- the reaction CCN* → CN* + C* on Al-terminated RuAl(100): rev-vdW-DF2 carbon–carbon distance in the transition structure (bond being broken) 1.98 Å, absolute value of the transition-state imaginary frequency, frozen slab 379 1/cm, net Bader charge on the adsorbate in the activated complex -2.70 e, ZPE correction to the forward barrier -0.08 eV
- intermetallic Cu2Al3 (space group P-3m1), Cu on Al's site paired with one Al vacancy: r²SCAN + transition-state theory with r²SCAN vibrations (remark: this method missed its lab check on diffusion in compounds; its lowest form is Cu vacancy plus 2 × Cu on Al's site; a lower path may exist) log10 of the defect diffusion coefficient along the c axis in cm²/s at 300 °C -12.2
- perovskite compound PbTiO3, (001) film at +3% biaxial strain, space group Pmc21, pseudocubic axes a ≤ b: DFT-PBEsol (remark: not checked against measurements; functionals give different space groups) length of lattice vector a 4.110 Å, lattice parameter b 4.110 Å, unit cell parameter c 3.797 Å, V/f.u. 64.16 Å^3, average cation–anion–cation bond angle between linked octahedra 163.6 deg
- non-crystalline Si3N4 with 4.3 surface NH2 and 4.3 surface NH per square nanometer, RuO4 adsorbed on a full inhibitor layer of CF3COOH (bound by CF3COOH + NH2* → C2O2F3* + NH3; 3.4 per nm²), less one molecule per cell,, 1.16 nm² supercell: optB88-vdW//r²SCAN+rVV10 (remark: not checked against measurements; one patch of a glass that a learned potential made; the slab has a lower form) molecular E_ads, negative for exothermic adsorption -0.65 eV
- diamond-cubic germanium, interstitial molybdenum: DD-RSH-CAM (remark: an unsure finite-size correction; a lower state may be missing; this method missed its lab check on levels) PL FWHM (300 K, electron capture, initial charge +1) 0.16 eV
- Ir(111) surface step N2H4(a) → NH2NH(a) + H(a) (1.2 MeCp/nm² preadsorbed), surface cell area 1.61 nm²: r²SCAN+rVV10//rev-vdW-DF2 (remark: the same calculation in rev-vdW-DF2 missed its lab check on clean surfaces' barriers; any barrier to entering the layer is left out) apparent activation barrier, referenced to the gas-phase reactant -0.93 eV
- hydroxylated (010) face of beta-Ga2O3 bearing 5.8 terminal and 5.8 bridging OH groups per square nanometer, S atom (in C2H5S; bonded to C, and to Ga of the surface; accepting an H bond from O) of the adsorbed product of the step OH* + EtSH → SEt* + H2O, at a coverage of 0.73/nm²: r²SCAN ΔSCF on r²SCAN+rVV10 geometries (remark: its lab check passed, but had no case like this; the product may have lower forms) S 2p3/2 XPS peak position on a binding-energy scale zeroed at the adsorbate-free surface's vacuum level and calibrated with one measured line 166.82 eV
- a-HfO2 with an OH site density of 6.7 sites/nm², reaction O-H* + Hf(NMe2)4 → O-Hf(NMe2)3* + HNMe2 (Hf(NMe2)4 = tetrakis(dimethylamido)hafnium) at a full inhibitor layer of butylamine (bound by BuNH2 + OH* → C4H10N* + H2O; 4.2 per nm²), 1.19 nm² supercell: r²SCAN+rVV10 (remark: not checked against measurements; a surface atom is drawn up, over an unknown barrier; one patch of a glass that a learned potential made) reaction energy before product desorption, relative to the separated reactants 1.02 eV, overall reaction energy, separated reactants to separated products 1.06 eV